First-principles data

## Sb-site-doped AlSb (F-43m) with 5.4×10²⁰ Se atoms per cm³ (3.12% of that sublattice), neutral dopant repeated periodically, cell clamped at the dopant-free r2SCAN+rVV10 lattice, SO coupling ignored
DFT-r2SCAN results
remark: not checked against measurements; its carriers are neither clearly free nor bound
shift of the valence band maximum on doping, referenced to the host atomic cores: -0.055 eV
unfolded spectral weight of the valence band maximum: 97 %
Se-projected weight of the valence-band edge: 0.8 %

## reaction Si3H8* → SiH3SiH2* + SiH3* on Ni-terminated δ-Ni2Si(100) (axes b < a < c) precovered with 5.7 Cl per nm², surface cell area 1.05 nm²
harmonic transition-state theory on RPBE//rev-vdW-DF2 results
remark: an adsorbed state may be short-lived; it may split as it lands; only an estimate, as no saddle converged
log10 of the rate constant of the forward reaction in s⁻¹ at 200 °C: -1.7
log10 of the rate constant of the forward reaction in s⁻¹ at 300 °C: 0.7
log10 of the rate constant of the forward reaction in s⁻¹ at 400 °C: 2.4